First-principles data

compound; symmetry; theory; result
C7H16NPSi; P2_1/m, monoclinic; r2SCAN + SOC; "spin splitting ΔEVB 0.00 meV; valence-band spin-splitting constant 0.00 eV Å; spin-splitting energy ΔE (CB) 0.00 meV; spin-splitting strength α in the conduction band 0.00 eV Å"
BaK2O8Pb3; R3m, rhombohedral; r2SCAN + SOC; "spin splitting ΔEVB 5 meV; spin-splitting energy ΔE (CB) 0.00 meV"